ZrPd₆Zn in No. 123, neutral point defect V_Pd (site 2 of 2), 32-site supercell, all Δμ = 0 relative to the elemental phases | r²SCAN | energy of formation 1.7 eV
ordered AlAs₀.₄Sb₀.₆ in No. 160, neutral point defect As_Sb (site 2 of 3), 40-site supercell, all Δμ = 0 relative to the elemental phases | LDA (remark: doubtful: it includes the strain energy of another functional's geometry) | energy of formation -0.4 eV
MgAu₆In in No. 187, neutral point defect V_Au (site 2 of 2), 24-site supercell, all Δμ = 0 relative to the elemental phases | r²SCAN | energy of formation 0.4 eV
CuCrS₂ (copper chromium disulfide) in No. 160, neutral point defect Cr_Cu, 28-site supercell, all Δμ = 0 relative to the elemental phases | PBEsol | energy of formation 0.7 eV
Sr₂Pt₄Ga₃As in No. 21, neutral point defect Ptᵢ, 30-site supercell, all Δμ = 0 relative to the elemental phases | MS1 (remark: doubtful: it includes the strain energy of another functional's geometry) | energy of formation 1.2 eV
ScZnIn in No. 186, neutral point defect Znᵢ, 36-site supercell, all Δμ = 0 relative to the elemental phases | HSE06 (remark: doubtful: it includes the strain energy of another functional's geometry) | energy of formation 1.3 eV
Ru₃IrCu₂Al₆ in No. 123, neutral point defect V_Al (next to 6 Al, 4 Cu and 4 Ir), 48-site supercell, all Δμ = 0 relative to the elemental phases | r2SCAN+rVV10 | energy of formation 1.8 eV
CaCu₃S₃ in No. 148, neutral point defect Sᵢ, 28-site supercell, all Δμ = 0 relative to the elemental phases | vdW-DF-C09 (remark: doubtful: it includes the strain energy of another functional's geometry) | energy of formation 0.7 eV